Computed values

Task: estimate the DD-r2SCAN result for a B dopant on a Si site neighboring a Si vacancy in 4H-SiC (Si(h)–Si(h) pair, M = 2 μB (q = -1), M = 3 μB (q = -2), metastable at q = -1) (remark: may be a broken-symmetry spin state; the spin is unsure; the pair isn't bound at some charges).
Answer: ε(-1/-2) − E_v 1.93 eV and E_c − ε(-1/-2) 1.57 eV

Task: estimate the r2SCAN + T-matrix and Boltzmann transport result for a H dopant on a Sb site in zinc blende GaSb (F-43m) (charge state -2, off-site H (interstitial–vacancy-like), free-carrier scattering neglected, defect concentration 1×10²⁰ cm⁻³) (remark: this method missed its lab check on dopants that give free carriers; rough, as an atom is too loosely held to be harmonic).
Answer: average phonon-defect scattering rate at 0.5 THz due to the mass difference only 0.052 ns⁻¹, average phonon-defect scattering rate at 1 THz due to the mass difference only 0.86 ns⁻¹, average phonon-defect scattering rate at 1.5 THz due to the mass difference only 7.2 ns⁻¹, average phonon-defect scattering rate at 2 THz due to the mass difference only 32 ns⁻¹ and average phonon-defect scattering rate at 3 THz due to the mass difference only 31 ns⁻¹

Task: estimate the r2SCAN+rVV10 result for a vacuum-separated Hf0.5Zr0.5O2 (111) slab containing 5 cation layers and constructed from the monoclinic structure (space group P21/c) (Hf/Zr alternating plane by plane, coverage of 1 added O (as peroxide) per 49 Å² on each face) (remark: not checked against measurements).
Answer: mean bond length of peroxide O bound to 1 cation (at the face with the higher vacuum level) 2.13 Å, mean Bader charge of peroxide O bound to 1 cation (at the face with the higher vacuum level) -0.64 e, mean bond length of peroxide O bound to 2 cations (at the face with the higher vacuum level) 2.15 Å and mean Bader charge of peroxide O bound to 2 cations (at the face with the higher vacuum level) -0.75 e

Q: What does rev-vdW-DF2 give for the dissociation of adsorbed SiH3SiH2 into adsorbed SiH3 and SiH2 on the Si-terminated Mo3Si(110) surface?
A: The breaking Si–Si bond length in the transition state is 3.31 Å, the rigid-slab imaginary frequency at the first-order saddle point, given as a positive number is 105 cm⁻¹, the q_Bader(ads) at the TS is -0.34 e and the zero-point vibrational energy correction to the forward reaction barrier is -0.02 eV.

Task: estimate the r2SCAN+rVV10//rev-vdW-DF2 result for the dissociation of adsorbed SiI3N(C(CH3)(NCH(CH3)2))(CH(CH3)2) into adsorbed iPr-amd and adsorbed SiI3 on Ni/Si-terminated NiSi(111) (iPr-amd: N,N'-diisopropylacetamidinate) (remark: the same calculation in rev-vdW-DF2 missed its lab check; a lower, chelated state may have been missed; only an estimate, as no saddle converged).
Answer: intrinsic activation energy of the surface step, from the adsorbed reactant 0.08 eV

Q: What does transition-state theory on optB88-vdW//r2SCAN+rVV10 give for the reaction [C6H5N]H* + AlMe2(OiPr) → [C6H5N]AlMe(OiPr)* + CH4 (AlMe2(OiPr) = isopropoxodimethylaluminium) at a full inhibitor layer of aniline (bound by aniline + OH* → C6H6N* + H2O; 4.5 per nm²), less one molecule per cell, on a-Al2O3 with a surface OH coverage of 7.2 per nm² (supercell area 1.11 nm², p_gas = 10 Pa) (remark: not checked against measurements; one patch of a glass that a learned potential made; the slab has a lower form; with estimated vibrations)?
A: The common logarithm of the net per-site reaction rate in s⁻¹ at 150 °C, competition from other reactions ignored is -4.7, the common logarithm of the net per-site reaction rate in s⁻¹ at 250 °C, competition from other reactions ignored is -4.9 and the common logarithm of the net per-site reaction rate in s⁻¹ at 350 °C, competition from other reactions ignored is -5.1.

Task: estimate the binary-encounter-Bethe (BEB) theory on Hartree-Fock orbitals with an ωB97M-V threshold result for gaseous Ni(dmamp)2 (name: bis(1-dimethylamino-2-methyl-2-propoxo)nickel) (remark: not checked against measurements; Hartree-Fock's electronic state may differ from DFT's).
Answer: ionization rate constant K_iz for Maxwellian electrons at T_e = 2 eV 1e-15 m³/s, ionization rate constant K_iz for Maxwellian electrons at T_e = 3 eV 6.8e-15 m³/s, ionization rate constant K_iz for Maxwellian electrons at T_e = 5 eV 4.3e-14 m³/s and ionization rate constant K_iz for Maxwellian electrons at T_e = 10 eV 2.4e-13 m³/s

Q: What does PBE0-D3(BJ) give for gaseous Hf(OSiMe3)4?
A: The μ is 0.60 D, the energy of the highest occupied molecular orbital is -7.83 eV, the calculated E_LUMO − E_HOMO is 7.34 eV, the zero-point vibrational correction is 1207.6 kJ mol⁻¹, the S°(298 K) is 977 J/(mol K) and the harmonic ν̃ of the most intense IR band is 964 cm⁻¹.